C2H6N10S2 [P-1]; HSE06+D3; ρ 1.819 g/cm³; mean nearest-neighbor separation 1.249 Å; lattice parameter a 5.447 Å; unit-cell edge length b 5.819 Å; cell parameter along the c axis 7.141 Å; average first-shell bond length around the S site 1.699 Å
InPd [C2/m, No. 12]; r2SCAN; ρ 9.837 g/cm³; mean nearest-neighbor separation 2.723 Å; lattice parameter a 13.15 Å; unit-cell edge length b 4.425 Å; cell parameter along the c axis 7.586 Å; lattice angle β of the conventional cell 122.2 deg
FeCoAl4O8 [F-43m]; r2SCAN (remark: not the ground state); ρ 4.360 g/cm³; mean nearest-neighbor separation 1.922 Å; lattice parameter a 8.114 Å; ⟨d⟩ from the Fe site to its 4 NNs 1.969 Å
Mo4Ta3 [I4mm, No. 107]; r2SCAN; ρ 13.27 g/cm³; mean nearest-neighbor separation 2.759 Å; lattice parameter a 3.204 Å; cell parameter along the c axis 22.59 Å; minimum pair distance r_min around Mo sites 2.737 Å